Computed values

- α-cristobalite SiO₂(101) with a single-silanol density of 4.9 nm⁻², reaction O-H* + GeH4 → O-GeH3* + H2 (first ligand exchange), computational cell spanning 1.63 nm^2: r²SCAN+rVV10 slab HOMO energy vs. vacuum after reaction (any gas-phase product removed) -7.93 eV, energy of the slab's lowest unoccupied state relative to the vacuum level after reaction and removal of any gas-phase product -1.46 eV, post-step minus pre-step surface dipole moment per cell (outward positive, any released gas excluded) 0.20 e Å
- germanium (100) surface in the 2×1 reconstruction with one iodine atom at each end of every dimer, etch step F2(g) → F (on a further I) + F (on a further I), with none of the surface's bonds parted, and I-I formed (the first reaction of F2 near the Ge-Ge dimer bond of (*Ge)2(*GeI)GeI), lateral cell size: 1.28 nm²: r²SCAN+rVV10 (remark: its k-points omit Γ, so the gap may be too wide) position of the slab's highest filled level prior to reaction, with the vacuum level set to zero -5.55 eV, energy of the lowest unoccupied state of the initial slab, referenced to vacuum -4.42 eV